Calculated properties

At the r²SCAN level, tetragonal Al₄FePd₃ [P4/mmm, tetragonal] shows a magnetic moment per atom of 0.00 μB per atom.